Within DFT-PBEsol, monoclinic CaAlTiN$_3$(010) surface (Cc, No. 9) is found to have a VBM depth below vacuum of 4.2 eV.
monoclinic TlBaLaSc$_2$Se$_2$S$_4$(010) surface (Cc, No. 9) was studied in DFT-r2SCAN, where its VBM depth below vacuum equals 4.6 eV.
trirutile Al$_2$TeO$_6$(101) surface was studied in DFT-r2SCAN, where its VBM depth below vacuum equals 7.4 eV.
Within r²SCAN+rVV10, the (110) surface of Au2SbAsTe2 (P21/c) is found to have a VBM depth below vacuum of 4.9 eV.
Within r²SCAN+U, the (10-10) surface of CuAmO2 (P63/mmc) is found to have a VBM depth below vacuum of 4.0 eV.
Within r²SCAN+rVV10, the (010) surface of Cs2InAsTe (Ima2) is found to have a VBM depth below vacuum of 2.9 eV.
Within DFT-PBEsol, tetragonal Ba$_2$Re$_2$O$_9$(201) surface (P4/nmm, No. 129) is found to have a VBM depth below vacuum of 6.3 eV.
cubic RhAsTe(100) surface (P2$_1$3, No. 198) was studied in DFT-r2SCAN, where its VBM depth below vacuum equals 4.9 eV.
The (01-12) surface of Nd4O5Se (P-3m1) was studied in r²SCAN+rVV10 (remark: 4f levels left out), where its VBM depth below vacuum equals 4.5 eV.
orthorhombic ordered Mg$_{0.5}$Zn$_{0.5}$Se(010) surface (Pmn2$_1$, No. 31) was studied in r²SCAN+rVV10, where its VBM depth below vacuum equals 6.4 eV.
orthorhombic Bi$_2$GeO$_5$(310) surface (Cmc2$_1$, No. 36) was studied in DFT-r2SCAN, where its VBM depth below vacuum equals 6.4 eV.
Within DFT-r2SCAN, orthorhombic indium(I) bromide(010) surface (Cmcm, No. 63) is found to have a VBM depth below vacuum of 4.6 eV.
The (001) surface of BaBi3O4SeI (P4/nmm) was studied in DFT-r2SCAN, where its VBM depth below vacuum equals 5.5 eV.
tetragonal Ag$_3$SbTe$_4$(001) surface (I$\bar{4}$2m, No. 121) was studied in DFT-r2SCAN, where its VBM depth below vacuum equals 5.1 eV.
cubic IrPSe(100) surface (P2$_1$3, No. 198) was studied in r²SCAN+rVV10, where its VBM depth below vacuum equals 5.3 eV.
Within DFT-r2SCAN, the (010) surface of TbNbO4 (P2/c) (remark: 4f levels left out) is found to have a VBM depth below vacuum of 7.8 eV.